Computed values

With r2SCAN+rVV10, we obtain for the etch step (*N)2SiF2 + HF(g) + NH3(g) → (*N)SiF3 + *NH + NH3(g) (HF breaking the Si-N back bond, with NH3 as the proton's relay; once the site has reacted with 1 HF; the site also has a dative bond to *NH2) on NH2/NH-terminated β-Si3N4(0001) (6.0 and 6.0 nm⁻², respectively) (1.50 nm^2 surface supercell) a zero-point correction to the activation barrier (from the adsorbed state) of 0.02 eV, a zero-point correction to the transition-state energy (relative to the separated reactants) of 0.19 eV, a zero-point correction to the co-adsorption energy of both molecules before reaction of 0.16 eV and a zero-point correction to the reaction energy (from the separated reactants to the separated products) of 0.15 eV.
With r2SCAN+rVV10, we obtain for the etch step (*Ge)2(*GeH)Ge(NH2) + HF(g) → (*Ge)2GeF(NH2) + *GeH2 (HF breaking the Ge-Ge dimer bond) on H-terminated Ge(100)-(2×1) (one H per dimer atom) (supercell cross-section 1.28 nm²) a zero-point correction to the activation barrier (from the adsorbed state) of -0.08 eV, a zero-point correction to the transition-state energy (relative to the separated reactants) of 0.01 eV, a zero-point correction to the adsorption energy before reaction of 0.09 eV and a zero-point correction to the reaction energy (from the separated reactants to the product) of 0.01 eV.
With r2SCAN+rVV10, we obtain for the reaction O-H* + O-Ni(C5H5)* → (O)2Ni* + CpH (later ligand exchange; following O-H* + NiCp2 → O-Ni(C5H5)* + CpH; the grafted Ni is bonded to one O and one OH of the surface) on amorphous SiO2 with an areal OH density of 4.1 groups/nm² (periodic surface cell, 1.45 nm²) (remark: one patch of a glass that a learned potential made) a zero-point correction to the activation barrier of -0.13 eV and a zero-point correction to the reaction energy (to the separated products) of -0.05 eV.
Calculations on the reaction Al(CH3)3(g) → Al(CH3)2* + CH3* (dissociative adsorption; Al(CH3)2 goes to the N atom and CH3 to the Al atom) at two top atoms that face each other across a trough (bare Al and bare N) on bare AlN(10-10) (periodic surface cell, 1.23 nm²) with r2SCAN+rVV10 (remark: the saddle may be that of another motion) yield a zero-point correction to the activation barrier (from the adsorbed state) of -0.01 eV and a zero-point correction to the transition-state energy (relative to the separated reactants) of 0.00 eV.
Calculations on the reaction SiH4(g) → SiH3* + H* (dissociative adsorption; SiH3 goes to the As atom and H to the In atom) at a threefold atom at the trench's edge and the dimer atom that it bears (bare In and bare As) on clean InAs(001)-β2(2×4) (2.96 nm² cell) with r2SCAN+rVV10 yield a zero-point correction to the activation barrier (from the adsorbed state) of -0.04 eV, a zero-point correction to the transition-state energy (relative to the separated reactants) of -0.01 eV, a zero-point correction to the adsorption energy before reaction of 0.03 eV and a zero-point correction to the reaction energy (from the separated reactants to the product) of 0.00 eV.
With r2SCAN+rVV10, we obtain for the reaction O-H* + Ni(acac)2 → O-Ni(acac)* + Hacac (first ligand exchange) on hydroxylated α-Al2O3(0001), with 15.3 bridging OH per nm² (1.37 nm² cell) (remark: a structure isn't fully relaxed) a zero-point correction to the activation barrier (from the adsorbed state) of -0.06 eV and a zero-point correction to the adsorption energy before reaction of 0.00 eV.
Calculations on the reaction Sb(CH3)3(g) → Sb(CH3)2* + CH3* (dissociative adsorption) at neighbouring atoms of two dimers in one row (bare Si and bare Si) on hydrogen-passivated (2×1) reconstruction of the silicon (001) surface, outside the reaction site (periodic surface cell, 2.36 nm²) with r2SCAN+rVV10 yield a zero-point correction to the activation barrier (from the adsorbed state) of -0.06 eV, a zero-point correction to the transition-state energy (relative to the separated reactants) of -0.03 eV, a zero-point correction to the adsorption energy before reaction of 0.02 eV and a zero-point correction to the reaction energy (from the separated reactants to the product) of 0.03 eV.
Calculations on the reaction Ti(NMe2)4 → Ti(NMe2)3* + NMe2* (dissociative adsorption) on O(2×1)/W(110) (θ = 0.50 ML, threefold hollow) (periodic surface cell, 1.13 nm²) with r2SCAN+rVV10 yield a zero-point correction to the activation barrier (from the adsorbed state) of -0.03 eV, a zero-point correction to the transition-state energy (relative to the separated reactants) of 0.02 eV, a zero-point correction to the adsorption energy before reaction of 0.05 eV and a zero-point correction to the reaction energy (from the separated reactants to the product) of 0.03 eV.